DFT-PBE gives a 2D form of CdI2 (cadmium diiodide) a hole mass (harmonic mean over directions) of 0.738 m_e. DFT-PBEsol predicts that tetragonal CuAl2 [I4/mmm, tetragonal] (under 9 GPa pressure) has a change in volume of -7.052 %. DFT-r2SCAN gives tetragonal Be3Pb3S2Se4 [P4mm, tetragonal] (remark: doubtful: the gap is so narrow that the bands may be crossed or inverted) a theoretical smallest direct gap of 0.462 eV. Measurements on Cu2O (Pn-3m) find a bulk modulus of 105.7 GPa (Cu2O type, 293 K, adiabatic, Hill average from single-crystal elastic constants, ultrasonic pulse). DFT-PBEsol predicts that cuprite red copper oxide has a bulk modulus of 130 GPa.